DFT results

InAl3As4 [No. 215], N at the As position, atomically ordered alloy by HSE06 → distance from the N atom to its nearest neighbour, Al (charge 0) 1.98 Å, displacement of the N atom from the lattice site (charge 0) 0.06 Å, distance from the N atom to its nearest neighbour, Al (charge -2) 1.86 Å, displacement of the N atom from the lattice site (charge -2) 0.58 Å
Al4Sb3As [No. 215], N at the As position, atomically ordered alloy by DD-RSH-CAM → distance from the N atom to its nearest neighbour, Al (charge 0) 2.03 Å, displacement of the N atom from the lattice site (charge 0) 0.01 Å